First-principles data

transition-state theory with Eckart tunneling on PBE0-D3(BJ)//ωB97X-D3(BJ) run on the gas-phase reaction NH3 + Si(OCH3)(OSiH3)3 → CH3OH + Si(NH2)(OSiH3)3, second reactant: a molecular model of a methoxy group; surface modeled: silica (remark: not checked against measurements) finished: log₁₀[k_∞(100 °C)/(cm³ molec⁻¹ s⁻¹)] = -33.1, log₁₀[k_∞(200 °C)/(cm³ molec⁻¹ s⁻¹)] = -29.3, log₁₀[k_∞(300 °C)/(cm³ molec⁻¹ s⁻¹)] = -26.7, log₁₀[k_∞(400 °C)/(cm³ molec⁻¹ s⁻¹)] = -24.9
transition-state theory with Eckart tunneling on PBE0-D3(BJ)//ωB97X-D3(BJ) (ωB97X-V for some structures) run on gas-phase reaction MoOCl4 + Si(OH)(OSiH3)3 → Mo(OSi(OSiH3)3)(OH)Cl4, second reactant: a molecular model of a lone silanol; surface modeled: silica (remark: not checked against measurements) finished: log₁₀[k_∞(100 °C)/(cm³ molec⁻¹ s⁻¹)] = -27.7, log₁₀[k_∞(200 °C)/(cm³ molec⁻¹ s⁻¹)] = -25.4, log₁₀[k_∞(300 °C)/(cm³ molec⁻¹ s⁻¹)] = -23.9, log₁₀[k_∞(400 °C)/(cm³ molec⁻¹ s⁻¹)] = -22.9